DFT (r2SCAN) run on orthorhombic Mo5 Ni1 Ti6 (No. 65) finished: colour CIELAB (L*) = 79, colour CIELAB (a*) = 3, colour CIELAB (b*) = 0.00, colour CIELAB (C*) = 3
DFT (r2SCAN) run on monoclinic Ba3 Cu2 Ga3 (No. 12) finished: colour CIELAB (L*) = 81, colour CIELAB (a*) = -5, colour CIELAB (b*) = 12, colour CIELAB (C*) = 13
DFT (r2SCAN) run on Y2RhPtAl4 (Amm2) finished: colour CIELAB (L*) = 78, colour CIELAB (a*) = 0.00, colour CIELAB (b*) = 5, colour CIELAB (C*) = 5
DFT (r2SCAN) run on CuInGa (F-43m) finished: colour CIELAB (L*) = 90, colour CIELAB (a*) = -6, colour CIELAB (b*) = -5, colour CIELAB (C*) = 8